{"compound": "CaO₂ (calcium dioxide)", "space_group": "Pnma", "method": "DFT (r2SCAN)", "ρ_calc [g/cm³]": 3.15, "E_compound − E_competing phases [meV atom⁻¹]": 30, "cohesive energy E_c [eV atom⁻¹]": 4.72, "experimental value": "CaO2 (I4/mmm): density = 3.23 g/cm³"}
{"compound": "RbFeCl₄ (rubidium tetrachloroferrate(III))", "space_group": "R3̄m", "method": "r2SCAN+U+rVV10", "calculated band-gap energy [eV]": 1.9}
{"compound": "ZnAlCrO₄", "space_group": "Imma", "method": "r2SCAN+U", "V/N [Å3/atom]": 10}
{"compound": "red mercury diiodide", "method": "hybrid DFT (HSE06)", "calculated minimum direct band gap [eV]": 2.05, "experimental value": "band gap = 2.13 eV (300 K)"}
{"compound": "LiBaI₃", "space_group": "Cmcm", "method": "hybrid DFT (HSE06)", "calculated band-gap energy [eV]": 4.1}
{"compound": "Eu₂HfO₄", "space_group": "P2₁/c", "method": "DFT (PBE)", "maximum atomic magnetic moment μ_max [μ_B]": 6.58, "saturation magnetic polarisation J_s [T]": 1.52, "lowest energy among non-FM spin configurations, referenced to FM [meV per magnetic atom]": 2}
{"compound": "Tl3SbSe3", "space_group": "R3m", "method": "PBEsol, harmonic", "softest optical mode frequency at q = 0 in GGA-PBEsol (negative if unstable) [cm⁻¹]": 28, "PBEsol wavenumber of the highest mode at q = 0 with no LO-TO correction [cm⁻¹]": 196, "PBEsol frequency of the softest cell-doubling mode (negative values denote imaginary modes) [cm⁻¹]": 13, "largest imaginary phonon frequency from PBEsol (shown as negative, 0 if none) [cm⁻¹]": 0, "PBEsol highest phonon frequency ω_max [cm⁻¹]": 211, "PBEsol mean phonon frequency ⟨ω⟩ [cm⁻¹]": 80}
{"compound": "antiperovskite Ti3InC", "space_group": "Pm-3m", "method": "DFT (PBEsol)", "V/N [Å3/atom]": 15}
{"compound": "Cs₂RbAu₃", "space_group": "Immm", "method": "DFT (r2SCAN)", "V/N [Å3/atom]": 39}
{"compound": "KRhF4", "space_group": "C2/c", "method": "hybrid DFT (HSE06)", "calculated band-gap energy [eV]": 3.2}
{"compound": "Ti₃Nb₄Mo₂Se", "space_group": "Cmcm", "method": "DFT (r2SCAN)", "magnetic moment per atom [μ_B/atom]": 0.0}
{"compound": "Ba2CrRuO6", "space_group": "P-6m2", "method": "DFT (r2SCAN)", "V/N [Å3/atom]": 13}